Formula, Space group, Case, Functional, Remark, Activation energy of diffusion with equilibrium vacancies [eV], Activation energy for diffusion with a frozen-in vacancy concentration [eV]
Re, "P6_3/mmc, no. 194", "iridium diffusion via vacancies, occupying the Re lattice site, associated with a missing Re atom", optB86b-vdW on r2SCAN geometries, the same calculation in r2SCAN missed its lab check on differences between solutes, 5.63, 2.30